With r²SCAN+rVV10, we obtain for CuAgCoBr4 [I-4] (+1.5% uniaxial strain along [110]) a V/N of 26.6 Å³/atom. Calculations on tetragonal SrSe3 [P-42_1m] with DFT-PBEsol (remark: doubtful) yield an ε_∞ (isotropic average) of 10.81 and an orientationally averaged refractive index in the long-wavelength limit of 3.288. Calculations on Sc2CuGa [P4/mmm] with DFT-r2SCAN yield a formation energy of -0.49 eV atom⁻¹. With MACE-MPA-0 (machine-learned potential), we obtain for tetragonal Cs2SrMgBi2 [P-4m2] a formation energy of -0.57 eV atom⁻¹. With EAM (force field), we obtain for monoclinic Ta4CuAg3Al4 [P2/m] (remark: doubtful: it relaxed to a cell whose proportions differ from the given one's by over 8%) a maximum phonon frequency at Γ (simulation cell) of 422.2 cm⁻¹ and a mixing energy relative to TaCuAl and TaAgAl in the Imma structure of 6.083 meV/atom. With optB88-vdW, we obtain for tetragonal MgGe3O4 [I4mm] a formation energy of -1.54 eV atom⁻¹. With DFT-PBEsol, we obtain for Y3LiCu2 [P4/mmm] (on the lattice of Y3PdCu2) an out-of-plane (c-axis) ρλ product of 16.89 10⁻¹⁶ Ω m². With PBEsol+DMFT, we obtain for TiTa3Si2 [Fmm2] (+1.5% biaxial strain in the (001) plane) a largest paramagnetic-state d-shell local moment at long times of 0.102 μ_B, a largest instantaneous d-shell moment m_inst of 1.609 μ_B and a QP mass enhancement of 1.046. Calculations on orthorhombic Ca2Pd4SiGeBi2 [Amm2] with DFT-r2SCAN (remark: without LO-TO splitting) yield a maximum zone-center phonon frequency (no LO-TO splitting) of 315 cm⁻¹. Calculations on WGe5C6 [C222] (at 6 GPa) with r²SCAN+SOC yield a V/N of 12.0 Å³/atom. With CHGNet 0.3.0 (machine-learned potential), we obtain for orthorhombic Sc3NiCu2 [Cmmm] (pressurized to 2 GPa) a V/N of 16.4 Å³/atom. Calculations on monoclinic GeAlGaO4 [Cc] with AM05 (remark: doubtful: it includes the strain energy of another functional's geometry) yield a mixing energy relative to GeGa2O4 and GeAl2O4 in the Ama2 structure of 5.324 meV/atom. With DFT-HSE06, we obtain for hexagonal Zr6Ga2P [P-62m] a calculated band-gap energy of 0.00 eV. Calculations on tetragonal Sn4CdS3Se2 [I4mm] with DFT-PBEsol (remark: without LO-TO splitting) yield a maximum zone-center phonon frequency (no LO-TO splitting) of 200 cm⁻¹. Calculations on monoclinic CaPbCdO2ICl [Cm] with r²SCAN+rVV10 yield a formation energy of -1.84 eV atom⁻¹. Calculations on trigonal PdRh2Al3 [P-3m1] with TM yield an average DOS within approximately ±0.4 eV of the Fermi level of 0.494 states/eV per atom. Calculations on tetragonal FeCu2Zn4 [I4/mmm] with DFT-PBEsol yield a K_0 of 110 GPa. With MACE-MPA-0 (machine-learned potential), we obtain for Co5Al4Sn [P4/mmm] (remark: without LO-TO splitting) a maximum zone-center phonon frequency (no LO-TO splitting) of 363 cm⁻¹. With mBEEF, we obtain for CaCu4Tl [F-43m] an average DOS within approximately ±0.2 eV of the Fermi level of 0.456 states/eV per atom. Calculations on monoclinic Na2Li2PtO4 [C2/m] with mBEEF (remark: doubtful: the cell isn't fully relaxed) yield a V/N of 11.0 Å³/atom. Calculations on orthorhombic TiNiAl2 [Cmcm] with PET-OMat-S (machine-learned potential) yield a formation energy of -0.52 eV atom⁻¹. Calculations on triclinic ordered HgSe0.5S0.5 [P1] with evGW0@PBEsol yield a calculated band-gap energy of 1.87 eV. Calculations on monoclinic ordered Sn0.5Ge0.5Se2 [C2/m] (+0.75% equibiaxial strain in (100)) with r²SCAN+D3(BJ) yield a longest Se bond length in the first coordination shell of 2.704 Å and an ε_zz (z normal to the (100) plane) of -0.671 %. Calculations on tetragonal ordered W0.5Mo0.5Rh [I4/mmm] with DFT-PBEsol yield a lowest q = 0 optical phonon frequency ν_opt (minus sign if imaginary) of 142.2 cm⁻¹, an ab-plane electron-phonon resistivity at 300 K of 6.627 μΩ-cm, a phonon-limited resistivity along the c axis at 300 K of 6.546 μΩ-cm, an electron-phonon coupling constant λ of 0.323 and an average distance an electron travels between collisions at 300 K of 13.63 nm.